Calculated properties

| Formula | Space group | Method | Remark | Magnetic moment [μB per atom] |
|---|---|---|---|---|
| Mg<sub>4</sub>V<sub>3</sub>O<sub>7</sub> | R-3, no. 148 | r2SCANh | - | 0.0 |
| GeS<sub>2</sub> | I-42d, no. 122 | HSE06 | - | 0.0 |
| Fe<sub>3</sub>NS<sub>2</sub> | P1, no. 1 | r2SCAN | - | 0.0 |
| SrCaTiO<sub>4</sub> | P4/nmm, no. 129 | r2SCAN+rVV10 | - | 0.0 |
| Al4(P2S6)3 | C2 | r2SCAN+rVV10 | - | 0.0 |
| TaNb<sub>3</sub>Be<sub>4</sub>B<sub>4</sub> | Pmm2, no. 25 | r2SCAN | - | 0.0 |
| SrPb<sub>3</sub>OSe<sub>3</sub> | P4/mmm, no. 123 | r2SCAN+rVV10 | - | 0.0 |
| NiP<sub>2</sub>Se<sub>7</sub> | C2/c, no. 15 | r2SCAN+rVV10 | - | 0.0 |
| CoIr<sub>2</sub>S<sub>5</sub> | Pmn2<sub>1</sub>, no. 31 | r2SCAN+rVV10 | - | 0.0 |
| In<sub>2</sub>NbO<sub>5</sub> | C2/c, no. 15 | r2SCAN | - | 0.0 |
| NaScTe<sub>2</sub> | P-3m1, no. 164 | r2SCAN+rVV10 | - | 0.0 |
| Sn<sub>3</sub>S<sub>5</sub> | P-1, no. 2 | r2SCAN+rVV10 | - | 0.0 |
| LiScO<sub>2</sub> | I4<sub>1</sub>/amd, no. 141 | HSE06 | - | 0.0 |
| MgO | Pa-3, no. 205 | r2SCAN | - | 0.0 |
| AlCrGeSe<sub>5</sub> | Pnma, no. 62 | r2SCAN+rVV10 | the magnetic order is undecided | 0.4 |
| ordered PdSe<sub>0.5</sub>S<sub>0.5</sub> | P2<sub>1</sub>/c, no. 14 | r2SCAN+rVV10 | - | 0.0 |
| Bi<sub>2</sub>PdHfO<sub>6</sub> | Ima2, no. 46 | r2SCAN+rVV10 | - | 0.0 |
| LuMgTiH<sub>7</sub> | P-3, no. 147 | r2SCAN+rVV10 | the magnetic order is undecided | 0.0 |
| Zr<sub>2</sub>SiO<sub>6</sub> | P2<sub>1</sub>/c, no. 14 | r2SCAN | - | 0.0 |
| Zn3NiTe5 | P3 | r2SCAN+rVV10 | the magnetic order is undecided | 0.0 |
| cubic ScF<sub>3</sub> | - | r2SCAN | - | 0.0 |
| MgVO<sub>3</sub> | Cmcm, no. 63 | r2SCAN+U | the magnetic order is undecided | 0.0 |
| CuAlW<sub>2</sub>N<sub>4</sub> | Pnnm, no. 58 | r2SCAN | - | 0.0 |
| Ba<sub>2</sub>Ir<sub>2</sub>S<sub>5</sub> | P1, no. 1 | r2SCAN | - | 0.0 |